compound & symmetry & functional & calculated energy band gap [eV] \\
\hline
GaN₅Sc₃Y & Cm & rSCAN & 0.9 \\
AuAgSb & P4/nmm & vdW-DF2 & 0.0 \\